First-principles data

PBEsol on HSE06 geometries predicts that the complex formed by Al on the Hf site and N on the O site (Al_Hf–N_O) in ordered Hf₀.₅Zr₀.₅O₂ [Pc, monoclinic] (polar orthorhombic phase, Hf and Zr in alternate (001) planes, charge -1, spin 1/2, on the O site with 2 Hf and 1 Zr at a mean 2.11 Å, about C1 symmetry, nucleus: Zr with 6 O at 2.01 to 2.34 Å and 1 N at 2.25 Å, 2.25 Å from the atom with the most spin) (remark: this charge is never the stable one; the isotropic part lacks core polarization) has an axial ⁹¹Zr hyperfine coupling b (A∥ = a + 2b) of -1.08 MHz.